{"formula": "cubic KCaF₃", "sg": "Pm3̄m", "experiment": "KCaF3 (Pnma): band gap 10.86 eV", "xc": "HSE06@PBE", "calculated electronic band gap [eV]": 8.51}